Simulation summary

Formula & Space group & Theory & Remark & Formation energy [eV/atom] \\
\hline
WRuRhPt & Pmmm & DFT-HSE06 & doubtful: it includes the strain energy of another functional's geometry & -0.24 \\
Al5P2Sb3 & I-4m2 & optB86b-vdW & doubtful: it includes the strain energy of another functional's geometry & -0.29 \\
tetragonal zirconium titanium tantalum silicide (ZrTi$_{3}$Ta$_{4}$Si$_{4}$) & I4mm & r2SCAN-L & - & -0.51 \\
In3Sn2GeSb3 & R3 & PBEsol+D3(BJ) & - & -0.01 \\
orthorhombic HfSi$_{2}$C$_{3}$ & Imm2 & SCAN+rVV10 & - & -0.20 \\
trigonal HfNbSi$_{2}$C$_{4}$ & P3m1 & WC & - & -0.02 \\
tetragonal intermetallic NbW$_{3}$ & P4/mmm & PET-MAD-S 1.6 (machine-learned potential) & - & -0.03 \\
trigonal Hg$_{2}$Cd$_{4}$SeTe$_{5}$ & P3m1 & DFT (LDA) & - & -0.31 \\
tetragonal barium platinum telluride (BaPtTe) & I4$_{1}$md & WC & - & -1.12 \\
Zn2GeO4 & Cmmm & DFT-r2SCAN & - & -1.68 \\
rhombohedral Sn$_{2}$Se$_{3}$ (tin sesquiselenide) & R$\bar{3}$m & RPA@r2SCAN & - & -0.39 \\
hexagonal magnesium gold arsenide (MgAuAs) & P6$_{3}$mc & MS-B86bl & - & -0.40 \\
rhombohedral Ga$_{3}$B$_{2}$NSb$_{4}$ & R3m & DFT-PBEsol & - & 0.30 \\
hexagonal potassium copper selenide (KCuSe) & P$\bar{6}$m2 & MS2 & doubtful: it includes the strain energy of another functional's geometry & -0.65 \\
Ti3TaRu4 & P4/mmm & DFT-HSE06 & doubtful: it includes the strain energy of another functional's geometry & -0.89 \\
orthorhombic Sb$_{3}$GaN$_{2}$As$_{2}$ & Cmm2 & DFT-r2SCAN & - & 0.42 \\
Hg2Zn6S5Se3 & P3m1 & PET-OMat-S (machine-learned potential) & - & -0.59 \\
ScGe2SbSe5 & P3m1 & r2SCAN+rVV10 & - & -0.66 \\
monoclinic intermetallic CoRu$_{3}$ & C2/m & MACE-MPA-0 (machine-learned potential) & - & 0.16 \\
tetragonal BeTe (beryllium telluride) & P4$_{2}$/mnm & BEEF-vdW & - & -0.26 \\
Ag3P & Pmmn & DFT-PBEsol & - & 0.15 \\
tetragonal intermetallic Sc$_{3}$RuAg$_{2}$ & P4/mmm & DFT-HSE06 & - & -0.50 \\
CaPdAlSi2 & I-4m2 & BEEF-vdW & - & -0.57 \\
Pt4S3Se5 & P3m1 & rev-vdW-DF2 & doubtful: it includes the strain energy of another functional's geometry & -0.40 \\
Ga4CO4 & I-4 & DFT-PBEsol & - & -1.34 \\
La2TiNbGe2 & P-4m2 & DFT-HSE06 & - & -0.68 \\
cubic intermetallic HfRh$_{2}$Zn & Fm$\bar{3}$m & DFT-HSE06 & - & -1.06 \\
rhombohedral zirconium aluminum boride (ZrAl$_{2}$B$_{6}$) & R$\bar{3}$m & DFT-r2SCAN & - & -0.28 \\
ZrGeS₃Se & Cmc2₁, No. 36 & vdW-DF3-opt1 & - & -1.00 \\
orthorhombic barium silver gold selenide (BaAgAuSe$_{2}$) & Cmme & DFT-PBEsol & - & -0.84 \\
orthorhombic ordered Hf$_{1.5}$Ti$_{1.5}$In & C222 & WC & - & -0.16 \\
AgCoB & P4/nmm & DFT (LDA) & - & 0.04 \\